## NbVO5 [Cmcm]
r2SCAN+rVV10 results
exfoliation energy: 22.2 meV/Å²